r2SCAN with HSE06 band edges predicts that a Na antisite on the Mg site (NaMg) in MgNa$_{4}$TeO$_{6}$ (C2) (optimal growth conditions for forming the defect) (remark: further charges may be stable) has a ΔE$_{f}$(q = +1) with the Fermi energy at the VBM of 1.47 eV, a ΔE$_{f}$(q = 0) with the Fermi energy at the VBM of 0.63 eV and a ΔE$_{f}$(q = -1) with the Fermi energy at the VBM of 2.44 eV.

r2SCAN with HSE06 band edges gives Ce incorporated on the Ca sublattice (CeCa) in titanite-type AlCaSiO$_{4}$F (optimal growth conditions for forming the defect) an E$_{form}$ (E$_{F}$ at midgap) of -0.15 eV.

r2SCAN with HSE06 band edges predicts that a P antisite on the Al site (PAl) in Al$_{4}$GaP$_{5}$ (Imm2) (4d site at (0, 0.4, 0)) has a zero-phonon line (ZPL) for hole capture at q = +1 of 1.27 eV, a Franck–Condon relaxation energy on hole trapping by the +1 charge state of 0.25 eV, a mean phonon energy ħω for hole capture at q = +1 of 40 meV, a lower limit of the Huang-Rhys parameter for hole capture at q = +1 of 6.4, a ΔE$_{b}$ (classical, nonradiative hole capture, q = +1) of 1.03 eV and a luminescence peak if a centre of charge +1 captures a hole radiatively of 1.02 eV.

r2SCAN+rVV10 predicts that a Bi$_{3}$La$_{5}$(10-11) slab (P6$_{3}$/mcm) (outermost layer a half layer of La, subsurface Bi) has a specific surface energy of 0.96 J/m^2.